DFT results

crystal & space group & system & functional & volume per atom [Å^3/atom] \\
\hline
monoclinic Au4H4SeS3 & Cm & biaxially strained by -0.8% in the (100) plane & r²SCAN+D3(BJ)-ATM & 19 \\